Computed values

Calculations on Pb$_4$SnS$_5$ (I4/m, #87) with PET-OMat-S (machine-learned potential) yield a lowest zone-center optical phonon frequency (negative if imaginary) of -82.49 1/cm.